DFT results

Q: What does HSE06 give for tetragonal Nb2Co2InSb [P-4m2, No. 115]?
A: The computed smallest direct band-gap energy Eg,dir is 0.63 eV.

Task: estimate the HSE06 result for Sr3Ta2O8 [I41/a].
Answer: computed smallest direct band-gap energy Eg,dir 5.75 eV

Task: estimate the HSE06 result for MgSiTeO6 [P312].
Answer: computed smallest direct band-gap energy Eg,dir 5.55 eV and density 4.97 g/cc

Q: What does HSE06 give for Cs2Cd3Te4 [Pnma]?
A: The computed smallest direct band-gap energy Eg,dir is 2.48 eV.
Experimentally, Cs2Cd3Te4 (Ibam) has a band gap of 2.45 eV (single crystal, direct, undoped).

Q: What does HSE06 give for Ruddlesden-Popper Sr3Hf2O7 [Cmc2_1, No. 36]?
A: The computed smallest direct band-gap energy Eg,dir is 5.84 eV.

Task: estimate the HSE06 result for tetragonal Mg2HgTe3 [I-4m2, No. 119].
Answer: computed smallest direct band-gap energy Eg,dir 1.87 eV and computed band gap with SOC 1.59 eV

Q: What does r2SCAN give for tetragonal NaTh2Si6N11 [P4bm, No. 100]?
A: The computed smallest direct band-gap energy Eg,dir is 3.01 eV.

Q: What does HSE06 give for tetragonal Mg6SeS5 [P-4m2, No. 115]?
A: The computed smallest direct band-gap energy Eg,dir is 3.70 eV, the density is 1.86 g/cc and the formation energy with respect to competing phases is 97 meV/atom.

Q: What does HSE06 give for rhombohedral K2Na2CaP14 [R-3, No. 148]?
A: The computed smallest direct band-gap energy Eg,dir is 2.70 eV and the density is 1.79 g/cc.

Q: What does r2SCAN give for monoclinic Sr2Bi2O5 [P2_1/m, No. 11]?
A: The computed smallest direct band-gap energy Eg,dir is 2.73 eV.

Task: estimate the HSE06 result for BeH2 [P41212].
Answer: computed smallest direct band-gap energy Eg,dir 6.45 eV, density 0.78 g/cc and formation energy with respect to competing phases 5 meV/atom
Experiment gives BeH2 (amorphous) a density of 0.65 g/cm³ (298 K).

Task: estimate the r2SCANh result for cubic MgS2 [Pa-3, No. 205].
Answer: computed smallest direct band-gap energy Eg,dir 3.66 eV, density 2.59 g/cc and formation energy with respect to competing phases 0 meV/atom

Task: estimate the HSE06 result for orthorhombic MgPt3O6 [Cmmm, No. 65].
Answer: computed smallest direct band-gap energy Eg,dir 1.37 eV

Task: estimate the HSE06 result for Sr3La2Al2O7(O2)2 [C2/c].
Answer: computed smallest direct band-gap energy Eg,dir 5.20 eV

Task: estimate the HSE06 result for tetragonal RbTlIn2Se4 [I422, No. 97].
Answer: computed smallest direct band-gap energy Eg,dir 3.04 eV

Q: What does HSE06 give for orthorhombic SnGe3O8 [Immm, No. 71]?
A: The computed smallest direct band-gap energy Eg,dir is 3.28 eV.